First-principles data

We ran r²SCAN on tetragonal Hf2TaSi2 [P4/mbm] (remark: metallic, and in good metals electrons carry most of the heat) and found that its Wiedemann–Franz estimate of κe at room temperature is 47 W m⁻¹ K⁻¹, its Pugh's ductility index (B/G) is 1.43, its longitudinal sound velocity is 5.42 km/s, its shear wave velocity is 3.26 km/s, its average elastic wave velocity vm is 3.60 km/s, its Debye temperature is 416 K and its minimum lattice thermal conductivity is 1.0 W m⁻¹ K⁻¹.
We ran r²SCAN on rhombohedral Hf2ZnAl3 [R-3m] and found that its lightness in the CIE L*a*b* color space is 80, its color coordinate a* is -1, its CIELAB yellow-blue coordinate b* is 2 and its C*ab is 2.
When hexagonal Cs3Mo2Cl9 [P63/mmc] is calculated with r²SCAN+U+rVV10, the K0 is 16 GPa.
We ran r²SCAN on monoclinic Cu2AlS3 [Cc] and found that its ε2 at 0.5 eV excluding the intraband (Drude) term is 17, its ε2 at 0.75 eV excluding the intraband (Drude) term is 10, its ε2 at 1 eV excluding the intraband (Drude) term is 3.9, its ε2 at 1.25 eV excluding the intraband (Drude) term is 2.3, its ε2 at 1.5 eV excluding the intraband (Drude) term is 1.1 and its ε2 at 2 eV excluding the intraband (Drude) term is 0.57.